Simulation summary

Q: What does DFT (r2SCAN) give for Zn on Ga's site at the Ga core of the 30° Shockley partial in GaSb (F-43m) (Burgers vector 1/6⟨112⟩, line along ⟨110⟩, glide plane (111), core structure: glide set, with its core atoms paired along the line, one defect per 17.3 Å of line) (remark: this method missed its lab check in Si; includes the potential of a charged line, which depends on the cell)?
A: The defect–dislocation interaction energy, attraction counted as positive, Fermi energy 0.09 eV above the valence band edge is 0.00 eV and the defect–dislocation interaction energy, attraction counted as positive, Fermi energy 0.36 eV above the valence band edge is 0.00 eV.

Task: estimate the hybrid DFT (HSE06) result for cadmium replacing gallium complexed with fluorine replacing nitrogen (CdGa–FN) in hexagonal gallium nitride (charge 0, spin 1/2, about C1 symmetry, nucleus: N with 4 Ga at 1.95 to 1.96 Å, 1.96 Å from the atom with the most spin) (remark: this charge is never the stable one).
Answer: p-projected spin magnetization within the atom's PAW sphere 0.017 electrons

Q: What does DFT (r2SCAN) give for an In atom (with a share of the trapped electrons; neighbours O at 2.11, 2.18, 2.22 and 2.32 Å; nearest metal In at 2.96 Å; 2.6 Å from the defect) at interstitial H (charge -1; as a hydroxyl; nearest metals Ga at 2.4 Å, In at 2.5 Å, In at 2.6 Å, Ga at 3.1 Å and In at 3.2 Å) in a-In-Ga-O (cation ratio In:Ga = 1:1) (remark: not checked against measurements; a learned potential made the glass; metals trap two of the electrons, and in HSE06 such forms are almost never as stable as charge +1; includes a lasting rearrangement of the glass; without the cell's charged background, about 0.2 eV higher per unit of positive charge; with the core hole its sign may differ)?
A: The In 1s BE shift (initial state only) vs. mean In BE of the defect-free film is 0.29 eV and the In 1s BE shift (initial state only, same atom, defective minus pristine) is 0.40 eV.

Task: estimate the DFT (r2SCAN) result for an O atom (bonded to 2 Ga and 1 Zn at 1.81 to 2.02 Å) in a-Ga-Zn-O (cation ratio Ga:Zn = 5:1) (quenched sample no. 3, free of defects) (remark: such values missed their lab check; a learned potential made the glass).
Answer: ¹⁷O NMR quadrupolar coupling parameter C_Q 4.06 MHz and EFG tensor asymmetry 0.81

Q: What does PBEsol ΔSCF on r2SCAN+rVV10 geometries give for a surface O atom (bonded to 2 Zn, and to Si of the adsorbate; 1.5 Å below the adsorbate-free surface's top heavy atom) beside reacted SiHCl3 (split into Cl2HSi (on O) and Cl (on Zn)) on fluorinated wurtzite ZnO(10-10) (F coverage 11.9 nm⁻²) (adsorbate coverage of 0.75 per nm²) (remark: its lab check passed, but had no case like this; the surface is metastable, as it has a lower form; other products may be lower)?
A: The O 1s binding energy (referenced to the vacuum level of the adsorbate-free surface, calibrated to one measured line) is 538.63 eV and the binding energy offset of the oxygen 1s photoemission peak from the substrate's own peak is 1.43 eV.

Task: estimate the DFT (r2SCAN) result for a Ga atom (bonded to 4 O; 2.75 Å from the defect) at interstitial H (charge +1; as a hydroxyl; nearest metals Ga at 2.5 Å, Ga at 2.6 Å, Ga at 2.7 Å, Zn at 2.9 Å and Ga at 2.9 Å) in a-Ga-Zn-O (cation ratio Ga:Zn = 2:1) (remark: such values missed their lab check; a learned potential made the glass; includes a lasting rearrangement of the glass).
Answer: C_Q (e²qQ/h) of ⁷¹Ga 7.4 MHz and EFG tensor asymmetry 0.53

Task: estimate the harmonic transition-state theory on rev-vdW-DF2 result for the decomposition of IrF6* to IrF5* + F* over Al/Ir-terminated IrAl(110) in the presence of coadsorbed CH3CH(CH2)CH3 (2.9 nm⁻²) (1.02 nm² of surface per periodic cell) (remark: this method missed its lab check on clean surfaces' barriers; may be too fast, as any rise to the separated fragments isn't counted).
Answer: log10(k_f/s⁻¹) at 200 °C 11.4, log10(k_f/s⁻¹) at 300 °C 11.6 and log10(k_f/s⁻¹) at 400 °C 11.8

Task: estimate the LAK ΔSCF on r2SCAN geometries result for a hydroxyl's O at interstitial H (charge -1; with two electrons trapped on metals) in a-In-Ga-O (cation ratio In:Ga = 2:1) (remark: a learned potential made the glass; without the cell's charged background, about 0.2 eV higher per unit of positive charge; most sites may ionize in a larger cell; some sites aren't minima in HSE06; some sites include a lasting rearrangement of the glass; most sites are probably less stable than at charge +1).
Answer: site-averaged O 1s CLS (33 sites, site BE minus mean O BE in the defect-free film) 1.22 eV, lowest of 33 site-resolved oxygen 1s binding-energy shifts, with the oxygen mean in the defect-free film taken as zero 0.30 eV, O 1s core-level binding energy shift relative to the O average in the defect-free film (maximum over 33 sites) 2.20 eV, O 1s ⟨ΔE_b⟩ over the 5 sites with bonds to 2 In (zero at the mean O binding energy of the film without defects) 0.91 eV, O 1s XPS binding energy shift from the oxygen average of the defect-free film, mean of the 10 sites coordinated to 2 In and 1 Ga 1.49 eV and O 1s ⟨ΔE_b⟩ over the 14 sites with bonds to 3 In (zero at the mean O binding energy of the film without defects) 1.09 eV

Q: What does LAK on r2SCAN geometries give for a Zn atom (bonded to 4 O; 2.89 Å from the defect) at an O vacancy with one H 2.2 Å away (charge -1; as H on metal; the missing O was bonded to 1 In, 1 Ga and 2 Zn; the metals nearest to the vacant site are Ga at 1.7 Å, Zn at 1.8 Å, Zn at 2.3 Å, In at 2.4 Å and Zn at 2.9 Å) in a-InGaZnO4 (cooling rate 3 K/ps) (remark: such values missed their lab check; a learned potential made the glass; metals trap two of the electrons, and in HSE06 such forms are almost never as stable as charge +1)?
A: The ⁶⁷Zn quadrupolar coupling constant C_Q is -20.9 MHz.

Q: What does HISS give for magnesium replacing copper (MgCu) in cuprite cuprous oxide (total magnetization (μB): 1 for q = 0, 0 for q = -1, metastable minimum for q = -1) (remark: it has rearranged away from the named sites; one vibration describes it poorly; such values missed their lab check)?
A: The Huang-Rhys parameter for charge state 0, from the relaxed geometry of charge state -1 is 15, the effective mode energy in charge state 0, one-dimensional 0/-1 configuration coordinate is 18 meV, the effective mode energy in charge state -1, one-dimensional 0/-1 configuration coordinate is 11 meV and the photoluminescence linewidth at 0 K for recombination of a valence-band hole with the defect in charge state -1 is 0.15 eV.

Q: What does DFT (r2SCAN) give for a free-standing 0.87 nm thick (111) film of TiSi2 (Fddd) (with a the shortest axis and c the longest, 14 atomic layers, both faces Si-terminated and cut 0.28 Å above the next Si layer, with 4.4 O atoms/nm² adsorbed in an ordered layer on the top face) (remark: partly reconstructed from the ideal cut)?
A: The relaxed interlayer distance between layers 1 and 2 from the top is 0.106 angstrom, the relaxed interlayer distance between layers 2 and 3 from the top is 1.044 angstrom and the relaxed interlayer distance between layers 3 and 4 from the top is 0.323 angstrom.

Q: What does r2SCAN+rVV10//rev-vdW-DF2 give for AlCl3 adsorbed on Al-terminated RuAl(100) precovered with 1.9 dmbd per nm² (1.61 nm² cell, dmbd: 2,3-dimethylbutadiene) (remark: the same calculation in rev-vdW-DF2 missed its lab check on clean surfaces; the clean surface's cell may differ in width)?
A: The change in adsorption energy relative to the clean surface (positive = weaker binding) is 0.03 eV.

Q: What does DFT (r2SCAN) give for an O atom (bonded to 1 In, 1 Ga and 1 Zn at 1.89 to 2.07 Å) in non-crystalline In–Ga–Zn oxide with [In]:[Ga]:[Zn] = 1:4:1 (quenched sample no. 3, free of defects) (remark: such values missed their lab check; a learned potential made the glass)?
A: The ¹⁷O NMR quadrupolar coupling parameter C_Q is 4.93 MHz and the EFG tensor asymmetry is 0.23.

Task: estimate the DD-PBE0 on HSE06 geometries result for Cd on Hf's site in monoclinic HfO2 (P21/c) (charge -1, spin 1/2, about C1 symmetry, nucleus: Hf with 7 O at 1.98 to 2.31 Å, 4.69 Å from the atom with the most spin) (remark: this charge is never the stable one; the isotropic part lacks core polarization).
Answer: ¹⁷⁷Hf isotropic hyperfine parameter a_iso 8.65 MHz and ¹⁷⁷Hf anisotropic hyperfine parameter b (A∥ = a + 2b) 1.22 MHz

Q: What does r2SCAN+rVV10 give for the band of the antisymmetric Si-O stretch of O bonded to two Si (one mode per cell) at the reacting site before the step O-SiMe3* + BCl3 → O-BCl2* + SiMe3Cl (earlier: SiMe3(NMe2) binds at O-H and loses NMe2 as HNMe2) on α-cristobalite SiO2(101) with 4.9 single silanols per nm² (1.6 nm² cell)?
A: The mean length of the bonds involved in the stretch is 1.626 angstrom and the longitudinal Cartesian force constant between the bonded atoms is 25.6 eV/Å².

Task: estimate the r2SCAN+rVV10 result for polar orthorhombic (Pca21) HfO2 with Sc on 6.25% of the cation sites and compensating vacancies on 1.56% of the O sites ((111) film at -2% biaxial strain, one quasi-random Hf30Sc2O63 cell, uniform polarization reversal with the polar and spacer layers swapping roles).
Answer: mean anion displacement between the two polarization states, relative to the cations 0.576 angstrom and Z* of an anion averaged over its travel -1.95 e

Q: What does r2SCAN+rVV10 give for the reaction Hf-O + H2 → Hf-H + H-O of one molecule with one Hf-O bond in amorphous HfAl2O5 (at one 2.09 Å bond picked for a low transition state, with the attacked Hf bonded to 6 O, and the leaving O to 2 Al and 1 Hf at angles of 99° and 111° to the bond) (remark: this method missed its lab check on reaction energies; a learned potential made the glass; other bonds change too; the search is unsure in glasses with a metal; the attacked bond doesn't fully break)?
A: The ΔG_r (T = 25 °C, p_i = 1 bar for every gas) is 1.56 eV, the ΔG_r (T = 400 °C, p_i = 1 bar for every gas) is 2.06 eV and the ΔG_r (T = 900 °C, p_i = 1 bar for every gas) is 2.73 eV.

Q: What does optB88-vdW//rev-vdW-DF2 give for *SiH3N(CH3)2 decomposition to *N(CH3)2 + *SiH3 over the Si-terminated (110) facet of Mo3Si already covered by 5.9 I adatoms per nm² (1.35 nm² of surface per periodic cell) (remark: the same calculation in rev-vdW-DF2 missed its lab check on clean surfaces' barriers; the layer rearranges into a higher form than its reference, and a lower one may exist)?
A: The intrinsic activation energy of the surface step, from the adsorbed reactant is 2.42 eV and the energy of the activated complex relative to the reactant in the gas phase is 1.92 eV.

Task: estimate the DD-PBE0 on HSE06 geometries result for nitrogen replacing oxygen complexed with an oxygen vacancy (NO–VO) in cubic yttrium oxide (Ia-3, no. 206) (spin-1/2 center with charge 0 and roughly C1 symmetry).
Answer: combined contribution of all nitrogen atoms to the net spin magnetisation 0.03 electrons, combined contribution of all oxygen atoms to the net spin magnetisation 0.23 electrons and combined contribution of all yttrium atoms to the net spin magnetisation 0.73 electrons

Q: What does DD-PBE0 on HSE06 geometries give for hafnium replacing zirconium complexed with titanium replacing zirconium (HfZr–TiZr) in monoclinic zirconia (charge -2, spin 1, about C1 symmetry, nucleus: Hf with 7 O at 2.08 to 2.27 Å, part of the defect, 3.4 Å from the atom with the most spin) (remark: hardly checked against measurements for such a metal; the isotropic part lacks core polarization)?
A: The ¹⁷⁷Hf isotropic hyperfine parameter a_iso is 3.66 MHz and the ¹⁷⁷Hf anisotropic hyperfine parameter b (A∥ = a + 2b) is -0.10 MHz.

Q: What does harmonic transition-state theory on RPBE//rev-vdW-DF2 give for the reaction Ir(acac)(CO)2* → Ir(acac)(CO)* + CO* on Ir(111) precovered with 2.5 acac per nm² (1.61 nm² cell, acac: acetylacetonate) (remark: may be too fast, as any rise to the separated fragments isn't counted)?
A: The log10 γ (reaction probability per gas-phase collision with the surface, no blocking by the layer, 300 °C) is -20.3.

Q: What does DFT (r2SCAN) give for an In atom (bonded to 6 O; 2.81 Å from the defect) at an O vacancy holding two H (charge +2; as one H on metal and a hydroxyl; the missing O was bonded to 1 In and 2 Zn; nearest metals Zn at 1.7 Å, In at 2.1 Å, Zn at 2.5 Å, In at 3.4 Å and In at 3.5 Å) in amorphous In-Zn oxide (In:Zn = 2:1) (remark: such values missed their lab check, which had only other elements; a learned potential made the glass)?
A: The ¹¹⁵In NQCC (C_Q) is 169 MHz and the EFG tensor asymmetry is 0.75.

Q: What does HISS + one-dimensional multiphonon theory with HSE06 coupling give for N on O's site in rhombohedral LaAlO3 (R-3c) (net spin 1 μB at charge +4 and 0 μB at charge +3) (remark: it has rearranged away from the named sites; the repulsion is overstated; such values missed their lab check badly, and real capture can be far faster)?
A: The hole trapping cross-section at room temperature, direct multiphonon mechanism, trap charge +3 before capture is 2.5e-20 cm².

Q: What does rev-vdW-DF2 give for an ordered monolayer of the carboxylic acid C19H38O2 (R-COOH → RCOO* + ½ H2, R = octadecyl) on bare Nb(110) substrate (surface density 3.72 molecules per nm², 2 in each cell) (remark: this kind of calculation missed its lab check; such tilts were far too large; a carboxylate has bent over, and binds through its carbon too)?
A: The mean θ_tilt (tail axis to surface normal) is 49.5 deg.